DFT results

DFT (PBEsol) gives Br5ClRb2Sn [I4mm] a median energy of optical excitations of 7.473 eV.
DFT (PBEsol) gives Sc2Sn3 [Immm] a N(E) within ~0.2 eV of EF of 0.602 states/eV per atom.
HSE06 hybrid DFT gives CdPb4S5 [I4/mmm] (lattice fixed to that of CdPb4Se5) an average nearest-neighbor distance of 2.654 angstrom and a ⟨d⟩ from the S site to its 6 NNs of 3.052 angstrom.
r2SCAN+D3(BJ) gives NbO5V [P4/nmm] a ΔHf of -2.6 eV per atom.
r2SCAN+D3(BJ) gives O1-NiO2 [P-3m1] (+3% uniaxial strain along [0001], other dimensions held) a calculated bandgap of 1.4 eV.
DFT (PBEsol) gives Al5Cu3NiPt [P4mm] (remark: doubtful) a Debye temperature derived from elastic moduli of 375.6 K.
HLE17 gives CoNi4PtSi6 [Pmm2] a N(E) within ~0.4 eV of EF of 0.263 states/eV per atom.
r2SCAN meta-GGA predicts that As2Cr3O2Pb2 [I-4m2] ((001) plane strained biaxially by -3%) (remark: doubtful: it relaxed to a cell whose proportions differ from the given one's by over 8%) has a net spin moment of 0.4 μ_B/atom.
SevenNet-0 (machine-learned potential) gives SSc6Sn2 [P-3m1] a single-crystal elastic constant C44 of 10.71 GPa, a Voigt-Reuss-Hill Poisson ratio ν_VRH of 0.417, a polycrystalline longitudinal elastic wave velocity vl of 4.591 km s⁻¹, a transverse sound velocity vt of the polycrystalline aggregate of 1.731 km s⁻¹ and a Debye temperature derived from elastic moduli of 208.4 K.
vdW-DF-cx gives Ba2TcSe4 [I4/mmm] a N(E) within ~0.2 eV of EF of 0.646 states/eV per atom.
PBEsol+DMFT predicts that Ga2VZn [I-4m2] (under uniaxial strain of +1.2% in the [001] direction) has a largest long-lived d-shell local moment in the paramagnetic state of 0.474 μB, a largest instantaneous d-shell moment m_inst of 1.998 μB and a quasi-particle mass in units of the bare band mass of 1.454.
EV93 gives Fe6GaGe [P-6m2] (-3% biaxial strain in the (0001) plane) a reflectance (589 nm) of 61.44 %, a refractive index at 589 nm of 3.039, an optical constant k at λ = 589 nm of 3.900, a refractive index at 193 nm of 1.890 and an optical constant k at λ = 193 nm of 2.135.